Computed values

Cr substituting for Hf in free-standing monolayer 1T-HfS₂ by HSE06 (remark: depends on the cell's size; one charge is never the lowest in HSE06 (negative U); such values missed their lab check) => donor level (+1/0) above Ev 0.28 eV, donor level (+1/0) below Ec 1.90 eV, charge-state transition energy E(+1/0) on the absolute vacuum scale -6.78 eV
ZnGaInO₄ (space group P2/m), nitrogen in an interstitial position, cation-ordered structure, total magnetic moment 1 μB for q = +2 and 2 μB for q = +1, metastable configuration at q = +2 by r2SCAN (remark: one charge is never the lowest (negative U); one charge would lose its carrier to a band; this method missed its lab check) => double donor level (+2/+1) above Ev -0.12 eV, double donor level (+2/+1) below Ec 1.91 eV
Al₇GaN₈ (space group Cm), silicon in an interstitial position, atomically ordered alloy by G0W0 from r2SCAN + r2SCAN relaxation energies (remark: a lower state may be missing; the host's gap may be too narrow; not converged with the cell's size; not checked against measurements) => acceptor level (0/-1) above Ev 4.61 eV, double acceptor level (-1/-2) above Ev 4.84 eV
vacancy of Se beside a vacancy of Se across the layer in free-standing monolayer GeSe (puckered) by HSE06 (remark: an unsure charge correction; such values missed their lab check) => double donor level (+2/+1) above Ev -0.40 eV, double donor level (+2/+1) below Ec 2.31 eV, charge-state transition energy E(+2/+1) on the absolute vacuum scale -5.51 eV
vacant Sn site in freestanding monolayer SnO by r2SCAN+rVV10 (remark: such values missed their lab check) => double acceptor level (-1/-2) above Ev 1.75 eV, double acceptor level (-1/-2) below Ec 1.67 eV, charge-state transition energy E(-1/-2) on the absolute vacuum scale -4.11 eV
Ni adatom on free-standing monolayer GaSe by r2SCAN+rVV10 with spin–orbit coupling (remark: the same atoms are lower as another defect; such values missed their lab check) => donor level (+1/0) above Ev 0.62 eV, donor level (+1/0) below Ec 1.95 eV, charge-state transition energy E(+1/0) on the absolute vacuum scale -5.44 eV, acceptor level (0/-1) above Ev 2.10 eV, acceptor level (0/-1) below Ec 0.47 eV, charge-state transition energy E(0/-1) on the absolute vacuum scale -3.96 eV
3C-SiC (space group F-43m), Ru on Si's site by DD-RSH-CAM (remark: less sure for a partly filled d or f shell) => donor level (+1/0) above Ev 0.92 eV, donor level (+1/0) below Ec 1.53 eV
monoclinic HfO₂ (space group P2₁/c), hafnium vacancy defect, net magnetization 0 μB (q = -2), 1 μB (q = -3), metastable geometry for q = -2 by r2SCAN (remark: one charge is never the lowest (negative U); this method missed its lab check) => triple acceptor level (-2/-3) above Ev 0.70 eV, triple acceptor level (-2/-3) below Ec 3.88 eV
tellurantimony (Sb₂Te₃), magnesium in an interstitial position by DD-RSH-CAM + a hydrogenic model with r2SCAN's band mass (remark: an unsure finite-size correction; a lower state may be missing; spin-orbit coupling matters here, and is left out; this method missed its lab check) => double donor level (+2/+1) above Ev 0.28 eV, double donor level (+2/+1) below Ec 0.00 eV, donor level (+1/0) above Ev 0.28 eV, donor level (+1/0) below Ec 0.00 eV
GaN, rhenium atom occupying a gallium lattice site, spin-polarized, total moment 1 μB at charge state +1 and 0 μB at charge state 0 by HSE06 => donor level (+1/0) above Ev 2.87 eV, donor level (+1/0) below Ec 0.35 eV
interstitial In in borosilicate glass at 4 B : 15 Si, ground-state site in each structural model, averaged over models by DD-PBE0 on r2SCAN geometries (remark: not checked against measurements; the glass is a bond-switching model) => transition level (+3/+1) above Ev 2.48 eV, donor level (+1/0) above Ev 7.58 eV
rutile GeO₂ (space group P4₂/mnm), sulfur atom occupying an oxygen lattice site by HSE06 (remark: the host's gap may be too narrow) => double donor level (+2/+1) above Ev 1.01 eV, double donor level (+2/+1) below Ec 2.80 eV, donor level (+1/0) above Ev 1.30 eV, donor level (+1/0) below Ec 2.50 eV
m-ZrO₂, silicon atom occupying an oxygen lattice site, at the 4e position, surrounded by 3 zirconium and 1 oxygen atoms averaging 2.21 Å away by G0W0 from r2SCAN + r2SCAN relaxation energies (remark: the host's gap may be too narrow; not converged with the cell's size; not checked against measurements) => transition level (+2/0) above Ev 4.30 eV
Al₃YN₄ (space group Cm), boron in an interstitial position, atomically ordered alloy by G0W0 from r2SCAN + r2SCAN relaxation energies (remark: a lower state may be missing; a charge may not be stable; the host's gap may be too narrow; not converged with the cell's size; not checked against measurements) => donor level (+1/0) above Ev 3.26 eV, acceptor level (0/-1) above Ev 3.29 eV
zinc-blende GeSi, yttrium atom occupying a germanium lattice site by r2SCAN with HSE06 band edges (remark: not converged with the cell's size; less sure for a partly filled d or f shell; this method missed its lab check) => acceptor level (0/-1) above Ev 0.32 eV, acceptor level (0/-1) below Ec 0.77 eV
Ti substitutional at the Mo site of freestanding single-layer 2H-MoTe₂ by r2SCAN+rVV10 (remark: such values missed their lab check) => donor level (+1/0) above Ev -0.12 eV, donor level (+1/0) below Ec 1.29 eV, charge-state transition energy E(+1/0) on the absolute vacuum scale -5.19 eV, acceptor level (0/-1) above Ev 0.49 eV, acceptor level (0/-1) below Ec 0.69 eV, charge-state transition energy E(0/-1) on the absolute vacuum scale -4.59 eV
beta-Si3N4 (space group P63/m), interstitial O, in its lowest form at each charge by HSE06 (remark: not checked against measurements) => donor level (+1/0) above Ev 0.05 eV, rate of change with pressure of ET − EV for the (+1/0) level -49 meV/GPa, pressure coefficient of the depth of the (+1/0) charge transition level below the conduction band edge 63 meV/GPa
cubic Sc2O3 (space group Ia-3), interstitial As by HSE06 (remark: a lower state may be missing; the guest may have taken a host atom's site; the host's gap may be too narrow; this method missed its lab check) => transition level (+1/-3) above Ev 4.05 eV, transition level (+1/-3) below Ec 1.66 eV
rhombohedral YOF, copper in an interstitial position by G0W0 from r2SCAN + r2SCAN relaxation energies (remark: a lower state may be missing; less sure for a partly filled d or f shell; the host's gap may be too narrow; not converged with the cell's size; not checked against measurements) => double donor level (+2/+1) above Ev 2.17 eV
Ni on W's site in free-standing monolayer 2H-WS2 by r2SCAN+rVV10 (remark: such values missed their lab check) => donor level (+1/0) above Ev 0.22 eV, donor level (+1/0) below Ec 1.75 eV, charge-state transition energy E(+1/0) on the absolute vacuum scale -5.73 eV, acceptor level (0/-1) above Ev 1.35 eV, acceptor level (0/-1) below Ec 0.62 eV, charge-state transition energy E(0/-1) on the absolute vacuum scale -4.60 eV
2H-MoS₂, chlorine in an interstitial position by r2SCAN+rVV10 with HSE06 band edges (remark: a lower state may be missing) => transition level (+1/-1) above Ev 0.55 eV, transition level (+1/-1) below Ec 0.93 eV
zircon-type HfSiO₄, zirconium atom occupying a hafnium lattice site by DD-RSH-CAM (remark: less sure for a partly filled d or f shell; the carriers may be the host's own; a charge may not be stable) => double acceptor level (-1/-2) above Ev 8.55 eV, double acceptor level (-1/-2) below Ec 0.31 eV
diamond cubic Si (space group Fd-3m), Sc on Si's site, in its lowest form at each charge by r2SCAN => acceptor level (0/-1) above Ev 0.19 eV, rate of change with pressure of ET − EV for the (0/-1) level 12 meV/GPa, pressure coefficient of the depth of the (0/-1) charge transition level below the conduction band edge -29 meV/GPa
zinc-blende BP (space group F4̄3m), nitrogen in an interstitial position by HSE06 (remark: a lower state may be missing; this method missed its lab check) => transition level (+1/-1) above Ev 1.13 eV, transition level (+1/-1) below Ec 0.83 eV